Within DFT (PBEsol), Cd2CaP2 (space group P-3m1, #164) (+1% biaxial strain in the (0001) plane) is found to have an energy relative to the unstrained cell of 1.704 meV/atom and a mean in-plane stress, positive in tension of 1.421 GPa. Al4ZnAs4S (space group R3m, #160) (-1.2% biaxial strain in the (0001) plane) was studied in MACE-MPA-0+D3(BJ) (machine-learned potential), where its energy relative to the unstrained cell equals 3.182 meV/atom and its mean in-plane stress, positive in tension equals -1.935 GPa. Mo2NbTa3 (space group I4/mmm, #139) (+1% biaxial strain in the (001) plane, other dimensions held) was studied in MACE-MPA-0 (machine-learned potential), where its energy relative to the unstrained cell equals 5.741 meV/atom and its mean in-plane stress, positive in tension equals 5.179 GPa. NpCu4Al8 (space group I4/mmm) (+3% biaxial strain in the (001) plane) was studied in PET-OMat-S (machine-learned potential), where its energy relative to the unstrained cell equals 16.45 meV/atom and its mean in-plane stress, positive in tension equals 5.475 GPa. pyrochlore indium disilicate (+2% biaxial strain in the (001) plane) was studied in MACE-MPA-0+D3(BJ) (machine-learned potential), where its energy relative to the unstrained cell equals 10.81 meV/atom and its mean in-plane stress, positive in tension equals 8.675 GPa. Within DFT (PBEsol), Mg3Pb3SSe5 (space group P3m1, #156) (+1.5% shear strain between [0001] and [1-100]) is found to have an energy relative to the unstrained cell of 0.709 meV/atom and a shear stress of 0.638 GPa. Al3Ga2Sc3P8 (space group Cmm2, #35) (-0.8% biaxial strain in the (001) plane) was studied in DFT (PBEsol), where its energy relative to the unstrained cell equals 0.787 meV/atom and its mean in-plane stress, positive in tension equals -0.675 GPa. Within MACE-MPA-0 (machine-learned potential), Pt2Cu3Al5 (space group P4/mmm) (+3.6% uniaxial strain along [110]) is found to have an energy relative to the unstrained cell of 5.464 meV/atom and a uniaxial stress, positive in tension of 3.427 GPa. Within MACE-MPA-0 (machine-learned potential), AgIn4Ni (space group P4/mmm, #123) (+0.5% biaxial strain in the (001) plane) is found to have an energy relative to the unstrained cell of 0.232 meV/atom and a mean in-plane stress, positive in tension of 0.351 GPa. Zn3Cd2STe4 (space group R3m, #160) (+4.5% shear strain between [1-100] and [11-20]) was studied in MACE-MPA-0 (machine-learned potential), where its energy relative to the unstrained cell equals 2.446 meV/atom and its shear stress equals 0.562 GPa. Cs2ScI5 (space group P4/mmm) (-1.5% uniaxial strain along [001]) was studied in DFT (PBEsol), where its energy relative to the unstrained cell equals 1.192 meV/atom and its uniaxial stress, positive in tension equals -0.525 GPa. Within r²SCAN+D3(BJ), SnSSe (space group P63mc) (+3% biaxial strain in the (0001) plane) is found to have an energy relative to the unstrained cell of 18.53 meV/atom and a mean in-plane stress, positive in tension of 3.854 GPa. Within r2SCAN meta-GGA, Cr4W4Ta (space group I4/mmm, #139) (-2% biaxial strain in the (001) plane) (remark: doubtful) is found to have an energy relative to the unstrained cell of 18.92 meV/atom. FeSi-type chromium monosilicide (-1.5% biaxial strain in the (110) plane) was studied in DFT (PBEsol), where its energy relative to the unstrained cell equals 7.850 meV/atom and its mean in-plane stress, positive in tension equals -7.093 GPa. In4NP2As (space group Pm, #6) (-2% biaxial strain in the (100) plane) was studied in SG4, where its energy relative to the unstrained cell equals 8.694 meV/atom and its mean in-plane stress, positive in tension equals -3.019 GPa. Within BEEF-vdW, Rh2V5Ta (space group P-4m2, #115) (+1% biaxial strain in the (001) plane) is found to have an energy relative to the unstrained cell of 3.713 meV/atom and a mean in-plane stress, positive in tension of 4.355 GPa. CuAg3S2 (space group I41/a, #88) (-1.6% biaxial strain in the (001) plane) was studied in SevenNet-0 (machine-learned potential), where its energy relative to the unstrained cell equals 1.114 meV/atom and its mean in-plane stress, positive in tension equals -0.523 GPa. Within DFT-LDA, Fe5Al3 (space group Im-3m) (+1% biaxial strain in the (001) plane) is found to have an energy relative to the unstrained cell of 2.280 meV/atom and a mean in-plane stress, positive in tension of 3.300 GPa. PtHfGe (space group Pnma, #62) (+1.5% biaxial strain in the (010) plane) was studied in HSE12s, where its energy relative to the unstrained cell equals 6.897 meV/atom and its mean in-plane stress, positive in tension equals 4.299 GPa. AuNi2Hf2 (space group P4/mbm, #127) (-3% biaxial strain in the (100) plane) was studied in PET-OMat-S (machine-learned potential), where its energy relative to the unstrained cell equals 21.97 meV/atom and its mean in-plane stress, positive in tension equals -7.449 GPa. PtSrF6 (space group Fm-3m, #225) (+4.5% biaxial strain in the (001) plane, other dimensions held) was studied in SevenNet-0 (machine-learned potential), where its energy relative to the unstrained cell equals 29.09 meV/atom and its mean in-plane stress, positive in tension equals 3.687 GPa. Within r2SCAN meta-GGA, CdAg4La5 (space group P4/mmm, #123) (+2% biaxial strain in the (001) plane, other dimensions held) (remark: doubtful) is found to have an energy relative to the unstrained cell of 7.326 meV/atom. Within MACE-MPA-0 (machine-learned potential), Mn2LaBaS5 (space group P4/mmm, #123) (+0.75% biaxial strain in the (001) plane) is found to have an energy relative to the unstrained cell of 1.123 meV/atom and a mean in-plane stress, positive in tension of 1.048 GPa. RuFeP4 (space group P2/m) (+2% biaxial strain in the (001) plane) was studied in DFT (PBEsol), where its energy relative to the unstrained cell equals 15.15 meV/atom and its mean in-plane stress, positive in tension equals 8.829 GPa. Al2GaP3 (space group P3m1, #156) (-1.6% uniaxial strain along [0001]) was studied in MACE-MPA-0 (machine-learned potential), where its energy relative to the unstrained cell equals 2.413 meV/atom and its uniaxial stress, positive in tension equals -2.308 GPa. Within PET-OMat-S (machine-learned potential), Al2PtCo3Ir2 (space group Pmmm, #47) (-0.5% biaxial strain in the (001) plane) is found to have an energy relative to the unstrained cell of 0.461 meV/atom and a mean in-plane stress, positive in tension of -1.182 GPa. Zn2SrSb2 (space group P-3m1, #164) (-1.2% uniaxial strain along [1-100]) was studied in PET-MAD-S 1.6 (machine-learned potential), where its energy relative to the unstrained cell equals 0.925 meV/atom and its uniaxial stress, positive in tension equals -0.888 GPa. Within r²SCAN+D3(BJ), HfPt2S2Se4 (space group P3m1) (-2.4% biaxial strain in the (0001) plane, other dimensions held) is found to have an energy relative to the unstrained cell of 16.88 meV/atom and a mean in-plane stress, positive in tension of -5.315 GPa. FeMnYGe2 (space group I-4m2, #119) (+1.5% biaxial strain in the (001) plane, other dimensions held) was studied in DFT-LDA, where its energy relative to the unstrained cell equals 6.713 meV/atom and its mean in-plane stress, positive in tension equals 4.567 GPa. Within GFN1-xTB (tight binding), Al2Ga2NAs3 (space group P-4m2, #115) (+1.5% biaxial strain in the (001) plane) is found to have an energy relative to the unstrained cell of 2.631 meV/atom and a mean in-plane stress, positive in tension of 1.387 GPa. Within CHGNet 0.3.0 (machine-learned potential), wurtzite zinc sulphide (+3% biaxial strain in the (11-20) plane, other dimensions held) is found to have an energy relative to the unstrained cell of 17.31 meV/atom and a mean in-plane stress, positive in tension of 4.480 GPa. Within PET-OMat-S (machine-learned potential), HgCdMg2Te4 (space group I-4, #82) (+3% biaxial strain in the (001) plane) is found to have an energy relative to the unstrained cell of 6.506 meV/atom and a mean in-plane stress, positive in tension of 0.998 GPa.